Within r²SCAN+rVV10, the ordered CdTe0.75Se0.25 (001) surface (Pmm2) (half a plane of Cd termination above 2 Te, from the bulk band edges) is found to have an EA of 4.3 eV.